{"compound": "CaF2", "space_group": "Fm-3m", "system": "O on F's site next to Y on Ca's site, in its lowest form at each charge", "method": "DD-r2SCAN", "remark": "not checked against measurements", "isotropic principal value of the elastic dipole (positive if it expands the crystal) (charge 0) [eV]": 0.3}